cubic SnAu2Li (Fm-3m) by HISS+SOC => atomic volume 17.8 Å^3/atom
γ-germanium(IV) nitride (Fd-3m), +1% strain applied along the [001] axis by PET-OMAD-S (machine-learned potential) => strain energy per atom 0.856 meV per atom, applied uniaxial stress (σ > 0 for tension) 2.734 GPa
cubic RhTiAs (F-43m) by DFT (PBEsol) (remark: without LO-TO splitting) => highest phonon wavenumber at q = 0 (without LO–TO splitting) 258 1/cm
rhombohedral ZnCN2 (zinc carbodiimide) (R-3m) by DFT-LDA (remark: doubtful) => mh* (harmonic average over directions) 0.854 m_0
tetragonal AgTi3Mg2 (P4/mmm) by DFT (PBEsol) (remark: doubtful: it relaxed to a cell whose proportions differ from the given one's by over 8%) => total magnetic moment per atom 0.18 Bohr magnetons per atom
trigonal ZnBeSeTe (P3m1), at 0.5 GPa by r2SCAN meta-GGA => Tr(κL)/3 at 300 K 20.82 W/mK, lattice thermal conductivity perpendicular to the c axis at 300 K 22.56 W/mK, κL along the c axis at 300 K 17.36 W/mK, isotopically pure lattice thermal conductivity κ_pure at 300 K, averaged over x, y and z 22.86 W/mK
alpha-NaFeO2-type HfSrN2, ε_biax = -2% in the (0001) plane by r2SCAN meta-GGA => atomic volume 13.8 Å^3/atom
tetragonal Au3Ni (P4/mmm), ε_biax = -1.5% in the (001) plane by EAM (force field) => lowest q = 0 optical phonon frequency ν_opt (minus sign if imaginary) 62.36 1/cm
trigonal Cd2Co2Ge (P-3m1) by TPSS (remark: doubtful: it includes the strain energy of another functional's geometry) => E_form 0.07 eV per atom
triclinic CdLiNaSiS2Se2 (P1) by DFT (PBEsol) => atomic volume 23.5 Å^3/atom
tetragonal MgAuCaSi2 (I-4m2) by rev-vdW-DF2 => atomic volume 19.3 Å^3/atom
tetragonal In2Mg6C (P4/mmm) by r2SCAN meta-GGA => electrical resistivity at 300 K 12.6 μΩ-cm
BaCdH2O2At2 (Cm) by r2SCAN meta-GGA => E_form -1.53 eV per atom
orthorhombic Al2BaS2Se2 (Cccm) by DFT (PBEsol) => mh* (harmonic average over directions) 0.673 m_0, modulus of rigidity (Hill average) 19.29 GPa, VRH Young's modulus 48.62 GPa, ν (Hill average) 0.260, polycrystalline longitudinal sound velocity 4.010 km s⁻¹
tetragonal CoNb2 (I4/mcm) by DFT (PBEsol) => basal-plane ρe-ph at 300 K 42.25 μΩ-cm, phonon contribution to the c-axis resistivity at 300 K 37.90 μΩ-cm, electron-phonon coupling constant λ 0.467, conduction-electron mean free path at 300 K 3.406 nm
orthorhombic AlB3P2As2 (Cmm2) by DFT (PBEsol) => mh* (harmonic average over directions) 0.352 m_0, modulus of rigidity (Hill average) 91.50 GPa, VRH Young's modulus 220.4 GPa, ν (Hill average) 0.204, empirically estimated Vickers hardness 13.82 GPa
Na4ZnP2 (R-3m) by DFT (PBEsol) => atomic volume 24.6 Å^3/atom
monoclinic Al5Ni (C2/m) by PET-OMAD-S (machine-learned potential) => modulus of rigidity (Hill average) 42.27 GPa, VRH Young's modulus 112.1 GPa, ν (Hill average) 0.326, polycrystalline longitudinal sound velocity 6.666 km s⁻¹, S-wave velocity of the polycrystalline material 3.385 km s⁻¹, Debye characteristic temperature from elastic data 462.9 K
monoclinic Sn2HfS4Se2 (Cm), ε_biax = +1.2% in the (001) plane by HSE06+D3(BJ) => atomic volume 23.1 Å^3/atom
monoclinic AsFCl2 (Cm), at 3 GPa by DD-RSH-CAM => calculated Eg (direct) 5.420 eV
Pd3Hf (Pm-3m) by r2SCAN meta-GGA (remark: doubtful: the average over energy may be far from the value at the Fermi level itself, and can even change the other way) => mean density of states in a window of roughly ±0.4 eV centred on EF 0.387 states/eV per atom
Mo2GaC MAX phase (P63/mmc), +2% biaxial strain in the (0001) plane by HSEsol (remark: without LO-TO splitting) => highest phonon wavenumber at q = 0 (without LO–TO splitting) 628 1/cm
orthorhombic AgCdAu6 (Cmmm) by DFT (PBEsol) => mean density of states in a window of roughly ±0.2 eV centred on EF 0.277 states/eV per atom
trigonal MgAs2O6 (P-31m) by r2SCAN meta-GGA => lowest q = 0 optical phonon frequency ν_opt (minus sign if imaginary) 200.8 1/cm, Tr(κL)/3 at 300 K 20.21 W/mK, lattice thermal conductivity perpendicular to the c axis at 300 K 25.57 W/mK, κL along the c axis at 300 K 9.492 W/mK, isotopically pure lattice thermal conductivity κ_pure at 300 K, averaged over x, y and z 20.38 W/mK